## hexagonal MoTe2(0001) grown on cubic Be2C(111)
r2SCAN+rVV10 with HSE06 band edges results
valence band offset Ev(MoTe2) − Ev(Be2C): -0.625 eV
conduction band offset Ec(MoTe2) − Ec(Be2C): -1.33 eV

## cubic ScN(100) grown on rhombohedral TlBiTe2(10-14)
r2SCAN+rVV10 with HSE06 band edges results
valence band offset Ev(ScN) − Ev(TlBiTe2): -0.202 eV
conduction band offset Ec(ScN) − Ec(TlBiTe2): 0.525 eV

## trigonal GeO2(01-11) grown on cubic C(110), coincidence cell 2
r2SCAN+rVV10 with HSE06 band edges results
valence band offset Ev(GeO2) − Ev(C): -1.97 eV
conduction band offset Ec(GeO2) − Ec(C): -1.84 eV

## monoclinic Bi2In4S9(001) grown on cubic Ge(110)
r2SCAN+rVV10 with HSE06 band edges results
valence band offset Ev(Bi2In4S9) − Ev(Ge): -2.13 eV
conduction band offset Ec(Bi2In4S9) − Ec(Ge): -0.494 eV

## cubic BaZrO3(100) grown on cubic GaAs(100), coincidence cell 2
r2SCAN+rVV10 with HSE06 band edges results
valence band offset Ev(BaZrO3) − Ev(GaAs): -2.43 eV
conduction band offset Ec(BaZrO3) − Ec(GaAs): 0.942 eV

## monoclinic AlGa3N4(010) [wurtzite (11-20)] grown on cubic Cu3VS4(100)
r2SCAN+rVV10 with HSE06 band edges results
valence band offset Ev(AlGa3N4) − Ev(Cu3VS4): -0.115 eV
conduction band offset Ec(AlGa3N4) − Ec(Cu3VS4): 1.62 eV

## orthorhombic GeSe(100) grown on monoclinic In6S7(001)
r2SCAN+rVV10 with HSE06 band edges results
valence band offset Ev(GeSe) − Ev(In6S7): 0.692 eV
conduction band offset Ec(GeSe) − Ec(In6S7): 1.32 eV

## cubic CsPbCl3(100) grown on cubic Ar(100)
r2SCAN+rVV10 with HSE06 band edges results
valence band offset Ev(CsPbCl3) − Ev(Ar): 6.00 eV
conduction band offset Ec(CsPbCl3) − Ec(Ar): -2.86 eV

## cubic ScF3(110) grown on TiO2(112) [I4_1/amd]
r2SCAN+rVV10 with HSE06 band edges results
valence band offset Ev(ScF3) − Ev(TiO2): -2.31 eV
conduction band offset Ec(ScF3) − Ec(TiO2): 2.89 eV

## monoclinic HfZrO4(102) [ferroelectric hafnia (210)] grown on orthorhombic SiSe2(100)
r2SCAN+rVV10 with HSE06 band edges results
valence band offset Ev(HfZrO4) − Ev(SiSe2): -1.06 eV
conduction band offset Ec(HfZrO4) − Ec(SiSe2): 2.00 eV

## Fm-3m MgO(100) on Pm-3m RbAu(110)
r2SCAN+rVV10 with HSE06 band edges results
valence band offset Ev(MgO) − Ev(RbAu): -3.08 eV
conduction band offset Ec(MgO) − Ec(RbAu): 3.44 eV

## hexagonal AlN(0001)A grown on SiC(111)B [F-43m]
r2SCAN+rVV10 with HSE06 band edges results
valence band offset Ev(AlN) − Ev(SiC): -1.13 eV
conduction band offset Ec(AlN) − Ec(SiC): 2.29 eV
expt.: the interface of AlN with SiC: valence band offset = 1.4 eV (in size, (0001) face); the interface of AlN with SiC (4H): conduction band offset = 1.7 eV (AlN's edge is the higher)